Simulation summary

SevenNet-0 (machine-learned potential) predicts that Ca2SmIr (Cmcm, No. 63) has a Voigt–Reuss–Hill shear modulus of 12.40 GPa, an E_Hill of 32.58 GPa, a VRH Poisson's ratio of 0.313, a polycrystalline longitudinal elastic wave velocity v_l of 2.795 km/s, a S-wave velocity of the polycrystalline material of 1.457 km/s and an elastic-constant Debye temperature T_D of 156.1 K.